DFT results

| compound | symmetry | system | functional | result |
|---|---|---|---|---|
| FeNi2O6Sb | R3, no. 146 | - | r2SCAN+U, with HSE06's ε∞ | largest coupling of a longitudinal thickness vibration 1.1 %; largest longitudinal piezoelectric voltage coefficient 27.4 mV m/N; largest harvesting figure e31,f²/ε 2.7 GPa; largest coupling of a shear thickness vibration 3.0 % |
| BeCu3Mg2 | P63/mmc, no. 194 | - | linear response in r2SCAN | electron-phonon coupling λ in r2SCAN, with any correction for spin-orbit coupling 0.28 |
| BSc5Se4 | R-3m, no. 166 | spin-orbit: if heavy | r2SCAN meta-GGA | resistivity at 300 K of a square wire 8 nm wide in r2SCAN, with any correction for spin-orbit coupling 99.9 μΩ cm |
| La4As3S | Cmmm | - | r2SCAN+rVV10 | contrast of the reflectance between polarisations at 1550 nm 0 points |